PtAu (R-3m), neutral Au_Pt defect, 32-atom cell, Au-rich
functional: PET-OMat-S (machine-learned potential)
defect formation energy: 0.04 eV